At the B2GP-PLYP-D3(BJ)//ωB97X-D3(BJ) level, the gas-phase dissociative electron attachment e⁻ + IrCp(CNMe) → IrCp⁻ + CNMe (CNMe: methyl isocyanide) (remark: not checked against measurements; a ground state's spin is unsure) shows a thermodynamic threshold (T = 0 K) of 1.97 eV. At the PBE0-D3(BJ)//ωB97X-D3(BJ) level, the ionizing collision of an electron with a free GeHF2 molecule producing GeF2 + H⁺ + 2e (remark: not checked against measurements) shows a thermodynamic threshold (T = 0 K) of 14.67 eV. At the B2GP-PLYP-D3(BJ)//ωB97X-D3(BJ) level, the gas-phase dissociative ionization e⁻ + AlBr3(NCMe) → AlBr3 + MeCN⁺ + 2 e⁻ (NCMe: acetonitrile) (remark: not checked against measurements) shows a thermodynamic threshold (T = 0 K) of 13.29 eV. At the CCSD(T)//ωB97X-D3(BJ) level, the gas-phase dissociative ionization e⁻ + GeMe(SiH3) → GeMe⁺ + SiH3 + 2 e⁻ (remark: not checked against measurements) shows a thermodynamic threshold (T = 0 K) of 9.40 eV. At the r2SCAN-D4//ωB97X-D3(BJ) level, the gas-phase dissociative ionization e⁻ + Ni(MeCp)F → NiF⁺ + MeCp + 2 e⁻ (remark: not checked against measurements) shows a thermodynamic threshold (T = 0 K) of 12.99 eV. According to PBE0-D3(BJ)//ωB97X-D3(BJ), the gas-phase dissociative electron attachment e⁻ + SiH2(NMe2)2 → SiH2(NMe2)⁻ + NMe2 (remark: not checked against measurements) has a thermodynamic threshold (T = 0 K) of 2.74 eV. At the r2SCAN-D4//ωB97X-D3(BJ) level, the gas-phase dissociative ionization e⁻ + BMe2(OMe) → BMe(OMe) + CH3⁺ + 2 e⁻ (remark: not checked against measurements) shows a thermodynamic threshold (T = 0 K) of 14.18 eV. At the ωB97M-V//ωB97X-D3(BJ) level, the gas-phase dissociative ionization e⁻ + WO2Me2 → W(O)Me2 + O⁺ + 2 e⁻ (remark: not checked against measurements; a ground state's spin is unsure) shows a thermodynamic threshold (T = 0 K) of 21.33 eV. At the B2GP-PLYP-D3(BJ)//ωB97X-D3(BJ) level, the gas-phase reaction e + Pd(OAc)2 → Pd(OAc) + OAc⁺ + 2e with rearrangement of the cation (remark: not checked against measurements) shows a thermodynamic threshold (T = 0 K) of 11.06 eV. At the CCSD(T)//ωB97X-D3(BJ) level, the gas-phase ion-pair formation e⁻ + (SiMeCl2)2 → CH3SiClSiCl2CH3⁺ (rearranged) + Cl⁻ + e⁻ (parent molecule: 1,1,2,2-tetrachloro-1,2-dimethyldisilane) (remark: not checked against measurements) shows a thermodynamic threshold (T = 0 K) of 8.02 eV. According to ωB97M-V//ωB97X-D3(BJ), the ionizing collision of an electron with a free TiCl2(NH3) molecule producing TiCl(NH3) + Cl⁺ + 2e (remark: not checked against measurements; a ground state's spin is unsure) has a thermodynamic threshold (T = 0 K) of 18.24 eV. At the r2SCAN-D4//ωB97X-D3(BJ) level, the gas-phase dissociative electron attachment e⁻ + HfCp(NMe2)2 → Hf(NMe2)2 + Cp⁻ (remark: not checked against measurements) shows a thermodynamic threshold (T = 0 K) of 2.70 eV. At the PBE0-D3(BJ)//ωB97X-D3(BJ) level, the gas-phase EI fragmentation pathway CH2OH + e⁻ → [CH2]⁺ + OH + 2e⁻ (parent molecule: hydroxymethyl radical) (remark: not checked against measurements) shows a thermodynamic threshold (T = 0 K) of 15.00 eV. At the B2GP-PLYP-D3(BJ)//ωB97X-D3(BJ) level, the gas-phase dissociative ionization e⁻ + RhCp(CO)(PF3) → RhCp(PF3) + CO⁺ + 2 e⁻ (remark: not checked against measurements; a ground state's spin is unsure) shows a thermodynamic threshold (T = 0 K) of 16.65 eV. According to CCSD(T)//ωB97X-D3(BJ), the ionizing collision of an electron with a free GaO2 molecule producing GaO + O⁺ + 2e (remark: not checked against measurements) has a thermodynamic threshold (T = 0 K) of 16.57 eV. At the B2GP-PLYP-D3(BJ)//ωB97X-D3(BJ) level, the reaction W(CO)3(N2)(g) + e⁻ → W(CO)3(g) + N2⁺(g) + 2e⁻ (remark: not checked against measurements) shows a thermodynamic threshold (T = 0 K) of 16.68 eV. According to CCSD(T)//ωB97X-D3(BJ), the gas-phase dissociative electron attachment e⁻ + mmp → CH3OCH2C(O)CH3⁻ + CH3 (parent molecule: 1-methoxy-2-methyl-2-propoxyl radical) (remark: not checked against measurements) has a thermodynamic threshold (T = 0 K) of 0.85 eV. At the CCSD(T)//ωB97X-D3(BJ) level, dissociative electron ionisation of an isolated LaBr2 molecule into LaBr⁺, atomic bromine and 2 outgoing electrons (remark: not checked against measurements) shows a thermodynamic threshold (T = 0 K) of 10.22 eV. According to B2GP-PLYP-D3(BJ)//ωB97X-D3(BJ), the gas-phase DEA reaction HfFCl2 + e⁻ → HfFCl⁻ + Cl (remark: not checked against measurements) has a thermodynamic threshold (T = 0 K) of 4.05 eV. At the PBE0-D3(BJ)//ωB97X-D3(BJ) level, the gas-phase dissociative ionization e⁻ + InH2Et → InHEt⁺ + H + 2 e⁻ (remark: not checked against measurements) shows a thermodynamic threshold (T = 0 K) of 9.00 eV. According to r2SCAN-D4//ωB97X-D3(BJ), the gas-phase ion-pair formation e⁻ + SiCl2(py) → SiCl2⁻ + pyridine⁺ + e⁻ (py: pyridine) (remark: not checked against measurements) has a thermodynamic threshold (T = 0 K) of 8.55 eV. At the B2GP-PLYP-D3(BJ)//ωB97X-D3(BJ) level, the gas-phase dissociative electron attachment e⁻ + MnCp(OH) → Mn(OH) + Cp⁻ (remark: not checked against measurements) shows a thermodynamic threshold (T = 0 K) of 1.46 eV. At the PBE0-D3(BJ)//ωB97X-D3(BJ) level, the gas-phase dissociative ionization e⁻ + SiCl(NHMe) → SiCl + NHMe⁺ (rearranged) + 2 e⁻ (remark: not checked against measurements) shows a thermodynamic threshold (T = 0 K) of 10.24 eV. At the r2SCAN-D4//ωB97X-D3(BJ) level, the gas-phase dissociative electron attachment e⁻ + SiH(OEt)3 → SiH(OEt)2⁻ + OEt (remark: not checked against measurements; a structure keeps a stray imaginary mode) shows a thermodynamic threshold (T = 0 K) of 3.71 eV. According to ωB97M-V//ωB97X-D3(BJ), the gas-phase ion-pair formation e⁻ + W(O)H2 → WH2⁺ (rearranged) + O⁻ + e⁻ (remark: not checked against measurements) has a thermodynamic threshold (T = 0 K) of 14.38 eV. At the ωB97M-V//ωB97X-D3(BJ) level, the dipolar dissociation (DD) channel e⁻ + WH2Cl4 → H⁻ + [WHCl4]⁺ + e⁻ (gas phase) (remark: not checked against measurements) shows a thermodynamic threshold (T = 0 K) of 9.43 eV. At the CCSD(T)//ωB97X-D3(BJ) level, the gas-phase dissociative ionization e⁻ + Ti(OEt) → Ti + OEt⁺ (rearranged) + 2 e⁻ (remark: not checked against measurements; a ground state's spin is unsure) shows a thermodynamic threshold (T = 0 K) of 10.21 eV. At the CCSD(T)//ωB97X-D3(BJ) level, the gas-phase ion-pair formation e⁻ + Rh(O)H → RhH⁺ + O⁻ + e⁻ (remark: not checked against measurements; some of this molecule's thresholds have a large triples correction) shows a thermodynamic threshold (T = 0 K) of 10.82 eV. At the B2GP-PLYP-D3(BJ)//ωB97X-D3(BJ) level, the dipolar dissociation (DD) channel e⁻ + ZrH3(SH) → H⁻ + [ZrH2(SH)]⁺ + e⁻ (gas phase) (remark: not checked against measurements) shows a thermodynamic threshold (T = 0 K) of 9.63 eV. According to r2SCAN-D4//ωB97X-D3(BJ), the gas-phase ion-pair formation e⁻ + PCl2(OiPr) → PCl2⁻ + OiPr⁺ (rearranged) + e⁻ (remark: not checked against measurements) has a thermodynamic threshold (T = 0 K) of 7.83 eV. According to B2GP-PLYP-D3(BJ)//ωB97X-D3(BJ), the gas-phase dissociative ionization e⁻ + Mo(CO)(CNMe) → Mo(CO) + CNMe⁺ + 2 e⁻ (CNMe: methyl isocyanide) (remark: not checked against measurements; a ground state's spin is unsure) has a thermodynamic threshold (T = 0 K) of 13.39 eV. At the PBE0-D3(BJ)//ωB97X-D3(BJ) level, the gas-phase ion-pair formation e⁻ + ZrCl(NMe2) → Zr(NMe2)⁺ (rearranged) + Cl⁻ + e⁻ (remark: not checked against measurements; a ground state's spin is unsure) shows a thermodynamic threshold (T = 0 K) of 7.39 eV.